Computed values

Compound, Symmetry, Theory, Result
FrAgUSe3, Cmcm, r2SCAN+rVV10, nearest neighbours (Ag–Se) 2.59 Å; nearest neighbours (U–Se) 2.87 Å; nearest neighbours (Fr–Se) 3.68 Å
Mn2VCl6, "C2/m, monoclinic", r2SCAN+U+rVV10, nearest neighbours (V–Cl) 2.50 Å; nearest neighbours (Mn–Cl) 2.53 Å
Ca2N2Cl, C2/c, r²SCAN, nearest neighbours (N–N) 1.32 Å; nearest neighbours (Ca–N) 2.22 Å; nearest neighbours (Ca–Cl) 2.87 Å
Ca2Rh5GaSi2, "P4/mbm, tetragonal", r²SCAN, nearest neighbours (Rh–Si) 2.37 Å; nearest neighbours (Rh–Ga) 2.69 Å; nearest neighbours (Ca–Si) 2.80 Å
YTe, "P4/nmm, tetragonal", r2SCAN+rVV10, nearest neighbours (Y–Te) 3.07 Å
Rb4Ba2SnP4, "Cc, monoclinic", r2SCAN+rVV10, nearest neighbours (Sn–P) 2.53 Å; nearest neighbours (Ba–P) 3.21 Å; nearest neighbours (Rb–P) 3.30 Å
NaTlMgCl6, "P-31c, trigonal", r2SCAN+rVV10, nearest neighbours (Mg–Cl) 2.50 Å; nearest neighbours (Tl–Cl) 2.60 Å; nearest neighbours (Na–Cl) 2.80 Å
Sr2RhAg3Sn4, P-4m2, r²SCAN, nearest neighbours (Ag–Sn) 2.69 Å; nearest neighbours (Rh–Sn) 2.69 Å; nearest neighbours (Sr–Ag) 3.55 Å
Ba2BiGaO6, "Fm-3m, cubic", r²SCAN, nearest neighbours (Ga–O) 2.01 Å; nearest neighbours (Bi–O) 2.11 Å; nearest neighbours (Ba–O) 2.91 Å
Gd3Sn7, "Cmmm, orthorhombic", r²SCAN, nearest neighbours (Sn–Sn) 2.96 Å; nearest neighbours (Gd–Sn) 3.13 Å
Zr2Fe3Si4, "Cmce, orthorhombic", r²SCAN, nearest neighbours (Fe–Si) 2.32 Å; nearest neighbours (Zr–Si) 2.78 Å
SrCa3Sb3, "P2_13, cubic", r2SCAN+rVV10, nearest neighbours (Ca–Sb) 3.17 Å; nearest neighbours (Sr–Sb) 3.26 Å